compound & system & method & remark & ΔE_FS, interstitial solute from bulk Cu to the cleaved surface, solute not relocated after cleavage (negative if bound) [eV] \\
\hline
O at the fcc Cu Σ27(115)[11̄0] symmetric tilt grain boundary & 1.00 nm² per solute atom & r2SCAN & not checked against measurements & -2.02 \\